DFT results

formula & theory & PBEsol gap of the bands other than f, at the valence in the Hubbard-I limit [eV] \\
\hline
elpasolite Cs$_2$NaEuF$_6$ & DFT (PBEsol) & 7.0 \\